compound & system & theory & remark & result \\
\hline
cation–anion codoped Pca2₁ ZrO₂ (Sc on 6.25% of cation sites, Cl on 3.12% of anion sites) & zero external stress, single Zr₃₀Sc₂O₆₂Cl₂ SQS cell, lowest-lying free (unconstrained) switching path found, 32-f.u. cell & HSE06 on r²SCAN+rVV10 geometries & - & computed band gap (at the transition state) 5.30 eV \\
ZB ZnO containing 4.17% cobalt (cation basis) & stress-free, Zn₄₆Co₂O₄₈ SQS supercell, one configuration & HSE06 on r²SCAN+rVV10 geometries & this method missed its lab check; a structure has almost no gap, so the k-mesh may be too coarse & computed band gap (counting any defect levels) 1.94 eV \\
wurtzite GaN with Li on 4.17% of the cation sites and Hf on 8.33% of the cation sites & stress-free, one quasi-random Ga42Hf4Li2N48 cell & HSE06 on r²SCAN+rVV10 geometries & this method missed its lab check & computed band gap (counting any defect levels) 2.78 eV \\
tetragonal polymorph of Hf₀.₅Zr₀.₅O₂ (P42/nmc) with 6.25% of its cation sites taken by Y and 6.25% by Ta & coherent with the (001) plane of the polar phase at -2% biaxial strain, in its own most stable orientation, one SQS supercell (Hf₁₄Zr₁₄Y₂Ta₂O₆₄) & HSE06 on r²SCAN+rVV10 geometries & not checked against measurements & computed band gap (counting any defect levels) 5.44 eV \\